{"compound": "GaAl2P2Sb", "space_group": "Imm2", "method": "GW (G0W0@r²SCAN)", "calculated smallest direct gap [eV]": 1.679}
{"compound": "ordered Hg0.6Zn0.4Se0.4Te0.6", "space_group": "No. 160", "method": "GGA-PBEsol", "formation energy [eV per atom]": -0.3}
{"compound": "TaNb5N6", "space_group": "P-62m", "method": "PET-OMat-S (machine-learned potential)", "bulk modulus [GPa]": 328}
{"compound": "Au2LiZn4", "space_group": "No. 166", "method": "GGA-PBEsol", "lowest optical phonon at the zone centre (negative if imaginary) [cm⁻¹]": 42.37, "resistivity from phonons at 300 K (in the basal plane) [μΩ cm]": 7.237, "resistivity from phonons at 300 K (along c) [μΩ cm]": 17.09, "electron-phonon coupling constant λ": 0.459, "electrons' mean free path at 300 K [nm]": 12.36}
{"compound": "LiBa4AgC2O10", "space_group": "No. 121", "method": "r2SCAN meta-GGA", "lowest optical phonon at the zone centre (negative if imaginary) [cm⁻¹]": 40.99, "mean electronic relative permittivity": 3.645, "long-wavelength refractive index (mean over directions)": 1.909, "birefringence (extraordinary less ordinary index)": -0.099}
{"compound": "CaLaAgS3", "space_group": "No. 11", "method": "r2SCAN meta-GGA", "volume [Å³ per atom]": 24}
{"compound": "Rb2KIrF6", "space_group": "No. 225", "method": "ωB97X", "calculated band gap [eV]": 9.8}
{"compound": "alpha-B", "space_group": "R-3m", "system": "+2.4% biaxial strain in the (0001) plane, other dimensions held", "method": "MACE-MPA-0+D3(BJ) (machine-learned potential)", "energy relative to the unstrained cell [meV/atom]": 12.40, "mean in-plane stress, positive in tension [GPa]": 11.53}
{"compound": "BaCaZn", "space_group": "No. 129", "method": "GGA-PBEsol", "density of states within about 0.2 eV of the Fermi level [states/eV per atom]": 0.912, "shear modulus (Hill average) [GPa]": 13.32, "Young's modulus (Hill average) [GPa]": 32.62, "elastic constant C11 [GPa]": 37.79, "elastic constant C12 [GPa]": 11.33, "elastic constant C13 [GPa]": 12.08}
{"compound": "Zr6NiIn2", "space_group": "No. 189", "method": "DFT-LDA", "density of states within about 0.2 eV of the Fermi level [states/eV per atom]": 1.328}
{"compound": "hcp iridium", "system": "(11-20) plane strained biaxially by +3.6%", "method": "OFR2", "density of states within about 0.2 eV of the Fermi level [states/eV per atom]": 1.297, "mean Fermi velocity [10⁵ m/s]": 5.011, "energy relative to the unstrained cell [meV/atom]": 75.12, "mean in-plane stress, positive in tension [GPa]": 22.44}
{"compound": "VIr3", "space_group": "No. 221", "method": "DFT-LDA", "density of states within about 0.2 eV of the Fermi level [states/eV per atom]": 0.559, "mean Fermi velocity [10⁵ m/s]": 4.828}